Computed values

crystal	symmetry	system	theory	remark	work function Φ [eV]
CuIn5(100) slab	I4/mcm, no. 140	d_slab = 3.5 Å	r2SCAN	-	4.06
MoTa(100) slab	C2/m, no. 12	d_slab = 15.9 Å	PBEsol	-	4.02
Br6CdMn2	-	neutral Cd vacancy in a sheet, 36-atom host supercell	r2SCAN	-	6.43
WNiSi	Pnma	(001) surface, 10.4 Å film	r2SCAN	-	4.58
MgNbOsGa	F-43m	(110) surface, 15.5 Å film	PBEsol	-	4.24
BaGa2InZn(100) slab	Imm2, no. 44	d_slab = 11.3 Å	mBEEF	-	3.56
Ti2PBi	P63/mmc	(11-20) surface, 7.3 Å film	PBEsol	-	4.21
Ti4InSiC2	P-6m2	(11-20) surface, 7.7 Å film	HSE06	-	3.30
ScPtAgZn	F-43m	(110) surface, 11.3 Å film	r2SCAN	-	4.11
NiPd2(100) slab	I4/mmm, no. 139	d_slab = 5.4 Å	HSE06	doubtful	4.68
Fe2NiW(100) slab	I-4m2, no. 119	d_slab = 7.2 Å	r2SCAN+rVV10	-	4.73
GaYb(110) slab	Pm-3m, no. 221	d_slab = 5.0 Å	r2SCAN	-	3.02